Formula & System & Theory & Remark & Result \\
\hline
pristine (0001) facet of α-phase Al2O3 & C atom (in C5H5; bonded to H and 2 C; one of 4 alike) of reacted ZrCp(NMe2)3 (split into C6H18N3Zr (on Al and O) and C5H5 (on Al)), surface concentration Γ = 0.73 nm⁻² & r2SCAN+rVV10 & other products may be lower & bond length C-H 1.08 Å; shortest bond length C-C 1.38 Å; longest bond length C-C 1.42 Å; height above the adsorbate-free surface's top heavy atom 3.2 Å \\
bare W(110) slab & reaction Hf(MeCp)2Me2 → HfC13H15* + H* + H* + CH3* (in which further bonds part too; Hf(MeCp)2Me2 = dimethylbis(methylcyclopentadienyl)hafnium), 1.13 nm² surface unit cell & rev-vdW-DF2//r2SCAN+rVV10 & not checked against measurements; other bonds change too & reaction energy (from the separated reactants to the adsorbed products, with the surface annealed) -4.60 eV \\
gas-phase dissociative ionization e⁻ + GeH3(iPr) → GeH3 + iPr⁺ + 2 e⁻ & - & r2SCAN-D4//ωB97X-D3(BJ) & not checked against measurements & thermochemical threshold energy at 0 K 10.14 eV \\
reaction HCHO(g) → 1/2 CO2(g) + 1/2 CH4(g) & - & optB88-vdW//rev-vdW-DF2 & not checked against measurements & electronic reaction energy -1.33 eV; reaction free energy with each gas at 1 bar (200 °C) -1.19 eV; reaction free energy with each gas at 1 bar (300 °C) -1.17 eV; reaction free energy with each gas at 1 bar (400 °C) -1.15 eV \\
reaction AsOF3(g) → AsF3(g) + O(g) & - & B2GP-PLYP-D3(BJ)//ωB97X-D3(BJ) & not checked against measurements & bond dissociation energy at 0 K 2.74 eV \\
Zn at the Σ3 (111)[1-10] STGB in bcc Mo & substitutional solute on the Mo site, 5.82 atoms nm⁻² & PBEsol + Landauer transport & the same calculation in r2SCAN missed its lab check on pure metals' clean boundaries; the solute changed the boundary's structure; the functionals differ widely on the added resistance; may not be converged; the boundary changed form in its last relaxation & specific resistance added to the clean boundary's 0.010 fΩ m²; specific resistance 0.783 fΩ m²; mean electron reflection probability 49.4 %; Landauer conductance per area 0.6316 ×10¹⁵ S/m² \\
TiO2 (rutile phase, 8-f.u. supercell, 1 Ti replaced with Zr) & fully strained epitaxial (110) film on SnO2, monoclinic Cm phase, ideal rutile axes, a ≤ b & PBEsol on r2SCAN+rVV10 geometries & not checked against measurements; functionals give different space groups; for one orientation of the dopants & mean Born effective charge of Ti along a 5.64 e; mean Born effective charge of Ti along b 5.64 e; mean Born effective charge of Ti along c 6.33 e; mean Born effective charge of Zr along a 6.04 e; mean Born effective charge of Zr along b 6.04 e; mean Born effective charge of Zr along c 7.34 e \\
antipolar orthorhombic Pbca Hf0.75Zr0.25O2 with 3.12% uncompensated O vacancies on the O sites & relaxed lattice parameters and positions (zero stress), one Hf24Zr8O62 SQS, no configurational averaging & DFT (r2SCAN) & not checked against measurements & energy relative to the polar Pca21 phase -15.8 meV per formula unit \\